Relaxed structures from a DFT study of B on Se's site in MgZn3Se4 (P-43m)

They can include metastable forms and reference structures, such as a clean host or a free molecule. Learned potentials proposed many of the starting structures, and made any amorphous part.

A periodic cell (BMg6Se23Zn18, charge -3), relaxed in r2SCAN with forces of up to 0.10 eV/Å left:
48
Lattice="-5.7376 -5.7376 5.7376 -5.7376 5.7376 5.7376 -5.7376 0 -11.4751" pbc="T T T"
Zn -8.571 -0.006 -8.581
Se -9.973 -1.456 -7.212
Se -7.194 1.508 -7.238
Mg -5.75 0.005 -5.792
Mg -11.455 -0.042 -5.726
Zn -8.576 2.851 -5.748
Mg -11.275 -5.568 -5.552
Zn -8.887 -3.158 -5.458
B -10.036 -4.296 -4.308
Se -7.188 -1.431 -4.282
Se -10.002 1.462 -4.264
Se -12.948 -1.455 -4.247
Zn -11.202 -3.151 -3.18
Zn -5.798 -2.834 -2.851
Zn -8.596 -0.038 -2.858
Zn -2.841 0.026 -2.882
Zn -14.314 -0.007 -2.828
Zn -11.481 2.858 -2.84
Se -7.203 -4.275 -1.469
Se -4.242 -1.462 -1.467
Se -10.028 -1.432 -1.454
Se -12.96 1.505 -1.458
Se -7.18 1.475 -1.46
Se -9.98 4.259 -1.469
Zn -8.592 -2.833 -0.071
Mg -11.522 0.003 -0.004
Mg -5.718 0.004 0.002
Zn -8.639 2.863 -0.016
Se -9.982 -4.264 1.434
Se -4.251 1.479 1.45
Se -12.96 -1.47 1.487
Se -7.198 -1.454 1.478
Se -10.025 1.475 1.495
Se -7.196 4.254 1.457
Zn -14.686 0.219 2.558
Zn -11.486 -2.865 2.806
Zn -5.722 -2.843 2.925
Zn -8.618 0.001 2.872
Zn -5.707 2.871 2.88
Se -7.186 -4.292 4.276
Se -10.013 -1.477 4.266
Se -7.2 1.459 4.274
Se -4.293 4.266 4.281
Zn -8.544 -2.843 5.738
Mg -11.484 0.032 5.727
Zn -8.589 2.869 5.778
Se -10.018 1.467 7.228
Se -7.186 4.276 7.182

A periodic cell (BMg6Se23Zn18, charge -1), relaxed in r2SCAN:
48
Lattice="-5.7376 -5.7376 5.7376 -5.7376 5.7376 5.7376 -5.7376 0 -11.4751" pbc="T T T"
Se -7.133 -1.34 -10.018
Zn -8.635 -0.02 -8.56
Se -10.008 -1.51 -7.196
Se -7.269 1.474 -7.173
Zn -8.841 -3.237 -5.664
Mg -5.8 -0.06 -5.75
Mg -11.483 -0.045 -5.721
Zn -8.626 2.914 -5.707
Mg -11.353 -5.346 -5.545
Se -7.29 -1.58 -4.317
Se -10.023 1.467 -4.266
B -9.829 -4.144 -4.09
Zn -11.463 -3.271 -3.137
Zn -5.763 -2.874 -2.882
Zn -8.628 -0.081 -2.898
Zn -2.869 0.001 -2.867
Zn -11.453 2.925 -2.86
Zn -5.769 2.865 -2.902
Zn -14.32 -0.003 -2.85
Se -10.061 -1.616 -1.595
Se -4.275 -1.459 -1.467
Se -7.231 1.437 -1.496
Se -12.913 1.485 -1.499
Se -9.966 4.306 -1.476
Se -7.171 -4.28 -1.444
Se -15.785 -1.321 -1.348
Mg -11.483 -0.086 -0.078
Zn -8.629 -2.886 -0.049
Mg -5.745 0.025 0.014
Zn -8.624 2.864 -0.023
Se -7.246 -1.459 1.447
Se -10.03 1.442 1.431
Se -10.036 -4.295 1.454
Se -12.967 -1.437 1.495
Se -4.299 1.502 1.517
Se -7.202 4.268 1.477
Zn -14.484 0.234 2.732
Zn -5.757 -2.829 2.862
Zn -8.624 0.024 2.873
Zn -5.724 2.944 2.951
Se -7.221 -4.232 4.278
Se -10.032 -1.465 4.257
Se -7.203 1.486 4.298
Zn -8.643 -2.84 5.748
Mg -11.452 0.017 5.764
Zn -8.563 2.938 5.769
Se -7.233 -1.505 7.226
Se -9.983 1.508 7.22

A periodic cell (BMg6Se23Zn18, charge -1, atomic moments summing to 1.1 μB), relaxed in r2SCAN:
48
Lattice="-5.7376 -5.7376 5.7376 -5.7376 5.7376 5.7376 -5.7376 0 -11.4751" pbc="T T T"
Se -7.2 -1.423 -9.999
Zn -8.648 -0.067 -8.521
Se -7.264 1.475 -7.194
Se -9.991 -1.577 -7.095
Mg -5.76 -0.004 -5.773
Mg -11.484 -0.049 -5.71
Zn -8.642 2.891 -5.741
Mg -11.368 -5.52 -5.508
Zn -8.666 -3.209 -5.502
Se -7.218 -1.495 -4.299
Se -10.021 1.465 -4.26
B -10.002 -4.162 -4.18
Se -12.971 -1.489 -4.234
Zn -11.443 -3.183 -3.101
Zn -5.75 -2.841 -2.867
Zn -8.629 -0.058 -2.872
Zn -2.865 0.017 -2.855
Zn -11.477 2.894 -2.859
Zn -5.76 2.873 -2.893
Zn -14.354 -0.015 -2.845
Se -9.977 4.372 -1.565
Se -7.228 -4.259 -1.51
Se -10.06 -1.54 -1.541
Se -4.275 -1.448 -1.453
Se -12.932 1.468 -1.469
Se -7.231 1.472 -1.485
Se -15.817 -1.383 -1.389
Mg -11.444 -0.027 -0.054
Zn -8.636 2.926 -0.058
Zn -8.629 -2.848 -0.045
Mg -5.757 0.03 0.018
Se -12.942 -1.446 1.438
Se -10.014 1.497 1.438
Se -10.012 -4.27 1.456
Se -7.219 -1.47 1.47
Se -4.282 1.467 1.517
Se -7.213 4.285 1.46
Zn -14.412 0.222 2.574
Zn -5.747 -2.862 2.912
Zn -8.619 0.022 2.856
Zn -5.741 2.902 2.904
Se -7.204 -4.277 4.314
Se -10.028 -1.461 4.259
Se -7.209 1.465 4.285
Mg -11.496 0.032 5.715
Zn -8.62 -2.857 5.753
Zn -8.597 2.889 5.756
Se -10.018 1.48 7.213

A periodic cell (BMg6Se23Zn18, charge +1), relaxed in r2SCAN with forces of up to 0.13 eV/Å left:
48
Lattice="-5.7376 -5.7376 5.7376 -5.7376 5.7376 5.7376 -5.7376 0 -11.4751" pbc="T T T"
Se -7.483 1.497 -7.079
Zn -8.295 -2.591 -6.019
Mg -5.834 0.155 -5.744
Mg -11.505 -0.012 -5.617
Zn -8.71 2.987 -5.645
Mg -11.447 -5.506 -5.442
Se -7.153 -1.458 -4.269
Se -12.913 -1.584 -4.169
Se -10.051 1.533 -4.181
B -10.268 -5.027 -3.252
Zn -11.602 -3.382 -3.004
Zn -11.613 2.974 -2.991
Zn -8.673 -0.05 -2.876
Zn -14.343 -0.062 -2.836
Zn -2.831 0.016 -2.831
Se -10.227 4.896 -1.949
Se -10.017 -1.708 -1.678
Se -4.244 -1.456 -1.496
Se -7.18 1.45 -1.538
Se -12.86 1.464 -1.487
Se -15.814 -1.287 -1.296
Mg -11.307 -0.124 -0.173
Zn -8.556 -2.891 -0.098
Mg -5.709 -0.006 -0.009
Zn -8.206 2.587 0.293
Se -9.929 -4.283 1.438
Se -12.776 -1.494 1.372
Se -7.181 -1.503 1.427
Se -1.625 -1.384 1.435
Se -9.963 1.419 1.404
Se -4.342 1.526 1.507
Se -7.127 4.316 1.512
Zn -14.012 0.358 2.259
Zn -11.368 -2.874 2.845
Zn -5.765 -2.943 2.846
Zn -11.376 2.866 2.849
Zn -8.544 -0.042 2.869
Zn -3.008 0.023 2.921
Zn -5.695 2.945 3.009
Se -12.847 1.468 4.178
Se -7.18 -4.264 4.346
Se -9.956 -1.481 4.268
Se -4.357 -1.519 4.321
Se -7.18 1.453 4.301
Mg -11.428 0.003 5.687
Zn -8.633 2.854 5.707
Zn -8.61 -2.862 5.779
Se -9.972 1.436 7.219

A periodic cell (BMg6Se23Zn18, charge +1, atomic moments summing to 1.1 μB), relaxed in r2SCAN with forces of up to 0.12 eV/Å left:
48
Lattice="-5.7376 -5.7376 5.7376 -5.7376 5.7376 5.7376 -5.7376 0 -11.4751" pbc="T T T"
Se -7.389 1.499 -7.134
Zn -8.26 -2.529 -6.11
Mg -11.507 -0.023 -5.662
Mg -5.781 0.156 -5.736
Zn -8.684 2.958 -5.709
Mg -11.427 -5.626 -5.437
Se -7.168 -1.448 -4.291
Se -10.033 1.508 -4.253
Se -12.848 -1.597 -4.174
B -10.44 -5.14 -3.292
Zn -11.614 2.912 -3.044
Zn -11.385 -3.267 -2.9
Zn -14.327 -0.087 -2.881
Zn -8.665 -0.009 -2.891
Zn -2.821 0.048 -2.806
Se -10.305 4.77 -1.981
Se -9.986 -1.589 -1.58
Se -7.102 -4.213 -1.485
Se -4.257 -1.444 -1.511
Se -12.888 1.453 -1.516
Se -7.198 1.479 -1.531
Se -15.792 -1.332 -1.358
Mg -11.372 -0.059 -0.114
Zn -8.568 -2.845 -0.033
Mg -5.706 0.011 -0.017
Zn -8.279 2.613 0.274
Se -7.157 -1.485 1.447
Se -1.658 -1.456 1.393
Se -12.863 -1.443 1.408
Se -9.987 1.432 1.441
Se -9.944 -4.25 1.468
Se -4.32 1.534 1.489
Se -7.17 4.316 1.503
Zn -14.059 0.257 2.62
Zn -5.739 -2.953 2.846
Zn -11.406 -2.831 2.85
Zn -11.403 2.9 2.833
Zn -8.545 -0.045 2.875
Zn -2.955 0.028 2.864
Zn -5.705 2.935 2.971
Se -9.95 -1.484 4.273
Se -4.338 -1.483 4.266
Se -7.188 1.454 4.279
Se -7.136 -4.273 4.359
Mg -11.43 -0.023 5.702
Zn -8.675 2.82 5.679
Zn -8.565 -2.864 5.782
Se -9.981 1.41 7.206

A periodic cell (BMg6Se23Zn18, charge +3), relaxed in r2SCAN:
48
Lattice="-5.7376 -5.7376 5.7376 -5.7376 5.7376 5.7376 -5.7376 0 -11.4751" pbc="T T T"
B -5.73 0.99 -8.155
Se -7.362 1.087 -6.998
Zn -8.256 -2.491 -6.161
Mg -11.446 0.062 -5.729
Zn -8.59 2.988 -5.716
Mg -5.702 -0.142 -5.44
Se -12.865 -1.456 -4.268
Se -9.933 1.546 -4.285
Se -7.284 -1.615 -4.17
Zn -11.314 -2.851 -3.08
Zn -11.574 2.89 -3.136
Zn -14.268 0.061 -2.932
Zn -8.61 0.047 -2.842
Zn -2.838 0.012 -2.845
Se -10.421 5.048 -2.084
Se -12.816 1.527 -1.55
Se -9.975 -1.492 -1.544
Se -4.269 -1.454 -1.53
Se -15.627 -1.386 -1.47
Se -7.166 1.528 -1.519
Se -7.131 -4.259 -1.43
Mg -11.355 0.039 -0.091
Zn -8.591 -2.839 -0.034
Mg -5.694 0.017 -0.041
Zn -8.184 2.552 0.375
Se -1.609 -1.47 1.329
Se -12.784 -1.476 1.388
Se -7.173 -1.463 1.401
Se -4.254 1.526 1.446
Se -9.932 -4.269 1.454
Se -9.958 1.438 1.477
Se -7.117 4.322 1.517
Zn -5.754 -2.919 2.746
Zn -3.068 -0.113 2.739
Zn -11.329 -2.866 2.873
Zn -8.521 -0.055 2.874
Zn -11.395 2.813 2.885
Zn -5.651 2.902 2.912
Zn -13.894 -0.162 2.994
Se -7.186 -4.214 4.242
Se -4.373 -1.511 4.239
Se -7.143 1.475 4.22
Se -9.929 -1.471 4.269
Mg -5.904 5.604 5.541
Zn -8.654 2.805 5.587
Mg -11.378 -0.024 5.733
Zn -8.543 -2.84 5.751
Se -9.95 1.469 7.171

A periodic cell (BMg6Se23Zn18, charge -2, atomic moments summing to 0.5 μB), relaxed in r2SCAN:
48
Lattice="-5.7376 -5.7376 5.7376 -5.7376 5.7376 5.7376 -5.7376 0 -11.4751" pbc="T T T"
Se -7.154 -1.397 -10.019
Zn -8.599 -0.007 -8.571
Se -7.225 1.49 -7.205
Mg -5.776 -0.025 -5.75
Mg -11.473 -0.032 -5.72
Zn -8.6 2.871 -5.729
Zn -8.9 -3.186 -5.597
Mg -11.261 -5.467 -5.502
Se -7.251 -1.501 -4.305
Se -10.014 1.464 -4.257
B -9.93 -4.204 -4.178
Zn -11.369 -3.194 -3.166
Zn -5.804 -2.846 -2.87
Zn -8.626 -0.077 -2.865
Zn -5.764 2.864 -2.908
Zn -14.329 0 -2.845
Zn -2.849 0.01 -2.848
Zn -11.483 2.874 -2.843
Se -7.228 -4.287 -1.488
Se -10.069 -1.513 -1.504
Se -4.275 -1.458 -1.459
Se -12.958 1.493 -1.47
Se -7.216 1.454 -1.472
Se -9.996 4.267 -1.463
Se -15.771 -1.398 -1.399
Zn -8.629 -2.865 -0.068
Mg -11.507 -0.028 -0.031
Mg -5.74 0.019 0.023
Zn -8.635 2.865 -0.013
Se -10.001 -4.285 1.467
Se -12.962 -1.464 1.489
Se -7.237 -1.463 1.462
Se -10.034 1.466 1.47
Se -4.27 1.501 1.486
Se -7.203 4.271 1.47
Zn -14.614 0.171 2.621
Zn -5.755 -2.837 2.892
Zn -8.629 0.016 2.874
Zn -5.715 2.922 2.915
Se -7.174 -4.278 4.307
Se -10.026 -1.471 4.266
Se -4.267 -1.471 4.262
Se -7.204 1.483 4.283
Zn -8.584 -2.84 5.734
Mg -11.487 0.04 5.73
Zn -8.571 2.922 5.77
Se -7.231 -1.465 7.225
Se -10.006 1.5 7.213

A periodic cell (BMg6Se23Zn18, atomic moments summing to 0.6 μB), relaxed in r2SCAN with forces of up to 0.14 eV/Å left:
48
Lattice="-5.7376 -5.7376 5.7376 -5.7376 5.7376 5.7376 -5.7376 0 -11.4751" pbc="T T T"
Se -7.201 -1.408 -9.969
Zn -8.679 -0.057 -8.514
Se -7.292 1.473 -7.181
Se -10.002 -1.583 -7.095
Mg -5.754 -0.009 -5.793
Zn -8.655 2.906 -5.719
Mg -11.479 -5.502 -5.541
Zn -8.633 -3.187 -5.543
Se -7.205 -1.517 -4.312
Se -10.032 1.461 -4.267
B -9.873 -4.041 -4.05
Zn -11.532 -3.217 -3.111
Zn -8.614 -0.053 -2.916
Zn -2.877 0.012 -2.862
Zn -11.457 2.901 -2.856
Zn -5.761 2.866 -2.893
Zn -14.359 -0.003 -2.837
Se -10.028 -1.637 -1.64
Se -9.955 4.365 -1.56
Se -7.188 -4.253 -1.498
Se -4.276 -1.445 -1.454
Se -12.914 1.463 -1.473
Se -7.239 1.455 -1.504
Se -15.82 -1.334 -1.34
Mg -11.426 -0.088 -0.11
Zn -8.615 -2.874 -0.034
Mg -5.76 0.036 0.016
Zn -8.62 2.903 -0.05
Se -10.023 -4.275 1.448
Se -12.938 -1.437 1.436
Se -10.02 1.462 1.401
Se -7.229 -1.466 1.458
Se -4.303 1.483 1.539
Se -7.218 4.288 1.467
Zn -14.343 0.202 2.66
Zn -5.746 -2.851 2.887
Zn -8.625 0.026 2.853
Zn -11.45 2.884 2.853
Zn -5.763 2.926 2.933
Se -7.228 -4.239 4.302
Se -10.036 -1.461 4.25
Se -7.216 1.468 4.293
Mg -11.475 0.013 5.737
Zn -8.661 -2.85 5.76
Mg -5.764 -0.051 5.764
Zn -8.592 2.901 5.752
Se -7.253 -1.5 7.246
Se -10.006 1.489 7.217

A periodic cell (BMg6Se23Zn18, atomic moments summing to 1.6 μB), relaxed in r2SCAN with forces of up to 0.11 eV/Å left:
48
Lattice="-5.7376 -5.7376 5.7376 -5.7376 5.7376 5.7376 -5.7376 0 -11.4751" pbc="T T T"
Se -7.197 -1.435 -10.01
Zn -8.616 -0.029 -8.572
Se -10.019 -1.514 -7.158
Se -7.188 1.474 -7.241
Zn -8.611 2.868 -5.757
Mg -5.771 -0.013 -5.742
Mg -11.37 -5.618 -5.609
Zn -8.739 -2.994 -5.597
Se -12.928 -1.506 -4.252
Se -7.243 -1.502 -4.272
Se -10.026 1.478 -4.267
B -9.959 -4.208 -4.204
Zn -11.356 -2.988 -2.987
Zn -14.338 -0.012 -2.851
Zn -8.616 -0.004 -2.881
Zn -11.506 2.882 -2.858
Zn -5.77 2.888 -2.876
Zn -2.873 0.003 -2.849
Se -7.247 -4.272 -1.504
Se -10.011 -1.5 -1.505
Se -4.285 -1.466 -1.465
Se -7.222 1.473 -1.476
Se -10.021 4.312 -1.511
Se -15.765 -1.432 -1.434
Se -12.989 1.487 -1.433
Zn -8.617 -2.878 -0.006
Mg -11.49 -0.017 -0.033
Mg -5.748 0.015 0.012
Zn -8.613 2.897 -0.026
Se -10.017 1.475 1.437
Se -10.033 -4.271 1.475
Se -7.215 -1.479 1.465
Se -12.994 -1.431 1.458
Se -4.282 1.475 1.509
Se -7.218 4.286 1.464
Zn -14.477 0.126 2.739
Zn -5.747 -2.878 2.88
Zn -8.619 -0.001 2.855
Zn -11.483 2.863 2.865
Zn -5.762 2.894 2.893
Se -7.186 -4.282 4.305
Se -10.014 -1.471 4.265
Se -7.223 1.469 4.272
Zn -8.613 -2.877 5.746
Mg -11.491 0.013 5.718
Mg -5.757 -0.006 5.746
Zn -8.607 2.883 5.742
Se -10.004 1.467 7.205

A periodic cell (BMg6Se23Zn18, charge +2, atomic moments summing to 0.5 μB), relaxed in r2SCAN:
48
Lattice="-5.7376 -5.7376 5.7376 -5.7376 5.7376 5.7376 -5.7376 0 -11.4751" pbc="T T T"
Mg -5.857 0.225 -11.029
B -5.657 0.86 -8.62
Se -7.287 1.197 -7.28
Zn -8.235 -2.491 -6.176
Zn -8.577 2.957 -5.837
Mg -11.506 0.028 -5.684
Mg -5.708 0.03 -5.644
Se -7.191 -1.503 -4.272
Se -9.917 1.523 -4.348
Se -12.915 -1.471 -4.19
Zn -11.549 2.915 -3.176
Zn -11.217 -2.867 -3.121
Zn -8.589 0.056 -2.897
Zn -14.353 0.005 -2.827
Zn -2.819 -0.006 -2.775
Se -10.371 4.962 -2.159
Se -9.924 -1.483 -1.57
Se -12.809 1.521 -1.576
Se -4.298 -1.468 -1.51
Se -7.154 1.532 -1.53
Se -15.775 -1.249 -1.259
Mg -11.346 0.032 -0.127
Zn -8.569 -2.85 -0.046
Mg -5.701 0.026 -0.008
Zn -8.179 2.554 0.374
Se -12.747 -1.526 1.333
Se -1.706 -1.546 1.322
Se -9.884 -4.293 1.449
Se -7.159 -1.497 1.425
Se -9.954 1.422 1.464
Se -4.314 1.545 1.512
Se -7.126 4.318 1.539
Zn -5.792 -2.978 2.835
Zn -11.293 -2.876 2.843
Zn -3.087 -0.143 2.769
Zn -11.399 2.856 2.82
Zn -8.518 -0.071 2.87
Zn -13.859 -0.235 2.965
Zn -5.65 2.976 3.028
Se -12.862 1.476 4.237
Se -7.169 1.457 4.238
Se -9.935 -1.476 4.277
Se -4.405 -1.538 4.293
Se -7.177 -4.276 4.366
Zn -8.715 2.744 5.61
Mg -11.409 -0.023 5.724
Zn -8.57 -2.86 5.792
Se -10.005 1.421 7.217

A periodic cell (BMg6Se23Zn18, charge +5), relaxed in r2SCAN:
48
Lattice="-5.7376 -5.7376 5.7376 -5.7376 5.7376 5.7376 -5.7376 0 -11.4751" pbc="T T T"
Se -7.032 -1.312 -9.774
B -6.042 -0.31 -8.394
Se -6.959 1.215 -7.534
Zn -8.248 -2.505 -6.113
Mg -5.664 0.034 -5.528
Zn -8.88 3.213 -5.405
Se -9.912 1.371 -4.364
Se -7.203 -1.485 -4.255
Zn -2.846 0.075 -2.87
Zn -11.397 2.53 -2.935
Zn -8.546 0.021 -2.847
Zn -11.672 -2.431 -2.682
Se -10.216 4.537 -1.83
Se -15.637 -1.477 -1.526
Se -9.918 -1.474 -1.48
Se -4.262 -1.382 -1.518
Se -12.909 1.419 -1.465
Se -7.228 1.564 -1.515
Se -7.144 -4.171 -1.434
Mg -5.791 0.018 -0.072
Mg -11.337 0.047 -0.016
Zn -8.584 -2.868 0.062
Zn -8.25 2.609 0.362
Se -12.811 -1.465 1.422
Se -7.2 -1.427 1.428
Se -4.351 1.552 1.352
Se -9.966 -4.203 1.513
Se -9.978 1.487 1.508
Se -7.161 4.378 1.498
Zn -5.757 -2.823 2.764
Zn -3.236 0.096 2.799
Zn -5.721 2.909 2.823
Zn -11.37 -2.839 2.941
Zn -8.566 -0.028 2.864
Zn -11.409 2.904 2.85
Zn -13.834 -0.158 3.081
Se -7.184 -4.167 4.229
Se -4.311 -1.468 4.239
Se -7.148 1.505 4.212
Se -9.973 -1.405 4.284
Mg -6.002 5.485 5.33
Zn -8.9 2.601 5.36
Zn -8.631 -2.86 5.68
Mg -5.772 0.007 5.691
Mg -11.407 0.05 5.755
Se -7.248 -1.437 7.148
Se -9.953 1.552 7.209
Zn -8.583 0.066 8.526

A periodic cell (BMg6Se23Zn18, charge +4, atomic moments summing to 0.5 μB), relaxed in r2SCAN:
48
Lattice="-5.7376 -5.7376 5.7376 -5.7376 5.7376 5.7376 -5.7376 0 -11.4751" pbc="T T T"
Zn -8.318 0.297 -8.883
Se -7.257 1.385 -7.052
Se -10.264 -2.014 -6.864
Zn -8.144 -2.692 -5.926
Mg -11.485 -5.7 -5.725
Mg -11.446 -0.006 -5.678
Mg -5.67 -0.032 -5.626
Zn -8.659 2.867 -5.636
Se -12.715 -1.967 -4.496
Se -7.152 -1.516 -4.169
Se -9.992 1.421 -4.235
Se -12.867 4.282 -4.208
Zn -3.073 -0.323 -3.06
Zn -11.364 2.859 -2.862
Zn -8.597 -0.015 -2.85
Zn -5.744 2.802 -2.834
Zn -14.616 0.312 -2.544
Zn -11.738 -2.67 -2.408
Se -12.786 1.384 -1.468
Se -7.213 1.435 -1.461
Se -7.2 -4.288 -1.44
Se -9.948 -1.524 -1.441
Se -4.256 -1.527 -1.393
Se -15.725 -1.441 -1.395
Se -9.999 4.216 -1.384
Zn -8.595 -2.947 0.05
Mg -5.777 -0.049 -0.012
Mg -11.346 -0.051 0.104
Zn -8.567 2.784 0.055
Se -9.958 -4.292 1.549
Se -12.903 -1.526 1.457
Se -7.239 -1.478 1.464
Se -9.941 1.438 1.54
Se -7.146 4.222 1.483
Se -4.381 1.416 1.558
Zn -5.771 -2.947 2.595
Zn -8.563 -0.022 2.928
Zn -11.405 2.774 2.919
Zn -5.776 2.888 2.975
Zn -13.957 -0.411 3.257
Se -10.059 -1.449 4.243
Se -7.198 -4.143 4.328
Se -7.153 1.421 4.334
B -5.93 -3.119 5.627
Zn -8.966 -2.942 5.713
Zn -8.492 2.892 5.722
Mg -11.46 -0.007 5.769
Se -9.911 1.455 7.151

A periodic cell (BMg6Se23Zn18, charge +3), relaxed in r2SCAN:
48
Lattice="-5.7376 -5.7376 5.7376 -5.7376 5.7376 5.7376 -5.7376 0 -11.4751" pbc="T T T"
Zn -8.472 0.116 -8.676
Se -9.864 -1.306 -7.236
Se -7.119 1.504 -7.228
Se -9.963 4.186 -7.242
Zn -8.192 -2.527 -6.077
Mg -5.713 0.041 -5.717
Zn -8.6 2.779 -5.744
B -12.02 -2.849 -4.762
Se -9.959 1.404 -4.257
Se -7.136 -1.498 -4.235
Se -12.934 4.19 -4.219
Zn -3.198 -0.444 -3.141
Zn -11.261 -2.997 -2.896
Zn -8.602 -0.085 -2.855
Zn -11.399 2.789 -2.902
Zn -5.81 2.753 -2.905
Zn -14.386 0.063 -2.733
Se -7.228 -4.295 -1.5
Se -9.951 -1.582 -1.471
Se -7.223 1.391 -1.478
Se -4.313 -1.582 -1.399
Se -12.861 1.409 -1.448
Se -10.038 4.216 -1.435
Zn -8.567 -2.942 0.044
Mg -11.397 -0.089 0.008
Mg -5.791 -0.063 0.016
Zn -8.597 2.78 -0.017
Se -12.939 -1.546 1.401
Se -4.294 1.425 1.44
Se -7.176 4.226 1.427
Se -9.947 -4.312 1.534
Se -7.185 -1.56 1.531
Se -9.965 1.403 1.45
Zn -11.431 2.745 2.837
Zn -5.754 2.812 2.833
Zn -5.533 -2.705 2.861
Zn -8.579 -0.045 2.855
Zn -13.987 -0.435 3.204
Se -10.168 -1.427 4.122
Se -7.233 1.484 4.224
Se -6.735 -3.774 4.981
Zn -9.01 -2.805 5.638
Mg -5.681 0.127 5.64
Mg -5.863 5.428 5.603
Mg -11.475 0.044 5.751
Zn -8.59 2.786 5.774
Se -7.483 -1.255 6.904
Se -10.013 1.448 7.281

A periodic cell (BMg6Se23Zn18, charge +1), relaxed in r2SCAN with forces of up to 0.19 eV/Å left:
48
Lattice="-5.7376 -5.7376 5.7376 -5.7376 5.7376 5.7376 -5.7376 0 -11.4751" pbc="T T T"
Se -7.276 1.457 -7.167
Se -10.054 -1.535 -7.142
Zn -8.789 -3.195 -5.779
Mg -5.768 -0.068 -5.714
Mg -11.454 0.004 -5.703
Zn -8.455 2.898 -5.539
Se -7.328 -1.57 -4.377
Se -4.267 1.407 -4.265
Se -9.974 1.501 -4.294
Zn -8.565 -0.022 -2.95
Zn -5.85 -2.883 -2.914
Zn -14.271 0.269 -2.865
Zn -11.339 2.974 -2.9
Zn -2.922 -0.039 -2.826
Zn -5.649 2.795 -2.8
Zn -11.845 -2.508 -2.499
Se -7.318 -4.324 -1.59
Se -9.964 -1.493 -1.502
Se -4.339 -1.497 -1.487
Se -7.214 1.441 -1.474
Se -12.717 1.566 -1.546
Se -9.945 4.364 -1.508
Se -15.293 -0.771 -0.8
Zn -8.63 2.883 -0.062
Zn -8.602 -2.966 -0.026
Mg -11.378 0.03 -0.01
Mg -5.772 -0.037 -0.001
Mg -0.24 0.157 0.173
B -15.008 0.642 0.626
Se -12.705 -1.494 1.541
Se -7.262 -1.492 1.458
Se -1.535 -1.455 1.533
Se -9.979 1.517 1.484
Se -4.297 1.456 1.514
Se -7.233 4.312 1.45
Zn -14.538 -0.015 2.536
Zn -6.133 2.55 2.572
Zn -5.79 -2.832 2.881
Zn -8.666 -0.04 2.862
Zn -2.972 -0.054 2.959
Se -7.278 -4.221 4.294
Se -10.024 -1.458 4.324
Se -7.268 1.441 4.335
Mg -11.539 0.06 5.67
Zn -8.686 2.913 5.744
Zn -8.675 -2.838 5.77
Se -7.302 -1.402 7.244
Se -10.074 1.507 7.209

A periodic cell (BMg6Se23Zn18, charge +1), relaxed in r2SCAN:
48
Lattice="-5.7376 -5.7376 5.7376 -5.7376 5.7376 5.7376 -5.7376 0 -11.4751" pbc="T T T"
Zn -8.518 0.081 -8.687
Se -7.027 1.503 -7.344
Zn -8.814 -3.315 -6.252
Zn -8.522 2.796 -5.854
Mg -6.056 -0.161 -5.683
Se -12.827 -1.578 -4.352
Se -9.924 1.425 -4.355
B -9.355 -3.03 -4.342
Se -4.466 1.325 -4.26
Se -7.688 -1.698 -4.065
Zn -11.405 2.854 -3.066
Zn -11.003 -2.826 -3.028
Zn -2.952 -0.031 -2.871
Zn -5.772 2.829 -2.84
Zn -5.862 -2.927 -2.728
Zn -8.744 0.052 -2.635
Se -12.839 1.37 -1.738
Se -15.658 -1.473 -1.536
Se -4.36 -1.47 -1.445
Se -7.267 1.515 -1.383
Se -10.176 4.174 -1.376
Se -7.348 -4.311 -1.338
Se -10.123 -1.37 -1.229
Mg -5.799 0 0.049
Zn -8.802 -2.893 0.122
Mg -11.626 0.111 0.104
Zn -8.685 2.848 0.117
Se -4.267 1.486 1.433
Se -13.025 -1.487 1.5
Se -7.3 -1.488 1.467
Se -7.246 4.266 1.504
Se -10.121 1.502 1.578
Zn -5.735 -2.839 2.765
Zn -8.646 -0.001 2.898
Zn -5.735 2.854 2.852
Zn -14.151 -0.392 3.285
Se -4.224 -1.434 4.097
Se -7.228 -4.236 4.173
Se -10.045 -1.483 4.264
Se -7.197 1.462 4.255
Mg -5.798 5.675 5.492
Zn -8.599 -2.866 5.704
Mg -5.698 -0.048 5.666
Zn -8.602 2.877 5.686
Mg -11.483 -0.029 5.783
Se -7.141 4.319 7.116
Se -9.975 1.463 7.16
Zn -8.535 -0.117 8.404

A periodic cell (BMg6Se23Zn18, charge +2, atomic moments summing to 0.5 μB), relaxed in r2SCAN with forces of up to 0.13 eV/Å left:
48
Lattice="-5.7376 -5.7376 5.7376 -5.7376 5.7376 5.7376 -5.7376 0 -11.4751" pbc="T T T"
Se -7.163 -1.424 -9.963
Zn -8.286 0.405 -8.923
Se -7.16 1.54 -7.171
Se -10.425 -2.209 -6.471
Zn -8.161 -2.764 -5.967
Zn -8.679 2.908 -5.752
Mg -5.74 -0.017 -5.735
Mg -11.575 -5.344 -5.552
B -11.42 -2.954 -4.83
Se -9.958 1.401 -4.31
Se -7.141 -1.539 -4.238
Zn -3.008 -0.184 -2.958
Zn -8.577 -0.054 -2.868
Zn -11.367 2.846 -2.949
Zn -5.742 2.788 -2.902
Zn -11.153 -3.079 -2.816
Zn -14.388 -0.058 -2.78
Se -12.792 1.362 -1.563
Se -7.183 1.405 -1.48
Se -7.191 -4.281 -1.432
Se -4.327 -1.554 -1.441
Se -9.907 -1.53 -1.44
Se -10.009 4.212 -1.441
Se -15.833 -1.306 -1.292
Mg -11.381 -0.068 0.015
Mg -5.748 -0.061 0.039
Zn -8.565 2.773 0.01
Zn -8.557 -2.884 0.104
Se -10.02 -4.31 1.44
Se -12.929 -1.512 1.423
Se -7.206 4.233 1.435
Se -9.948 1.402 1.475
Se -4.366 1.517 1.516
Se -7.132 -1.536 1.576
Zn -5.886 -3.148 2.92
Zn -8.56 -0.044 2.904
Zn -11.408 2.745 2.87
Zn -5.765 2.989 2.974
Zn -13.945 -0.399 3.247
Se -7.459 -4.459 4.201
Se -10.102 -1.447 4.197
Se -7.198 1.496 4.287
Zn -8.813 -2.954 5.557
Zn -8.588 2.904 5.748
Mg -11.428 0.013 5.801
Mg -5.807 0.035 5.767
Se -7.315 -1.607 7.008
Se -9.933 1.466 7.27
